Computed values

- C14H14N4O6 [P-1]: HSE06+D3(BJ) calculated band gap 3.5 eV
- Sb$_4$AlP$_5$ [I$\bar{4}$m2], on the lattice of In4AlP5: DFT (LDA) density of states within about 0.2 eV of the Fermi level 0.453 states/eV per atom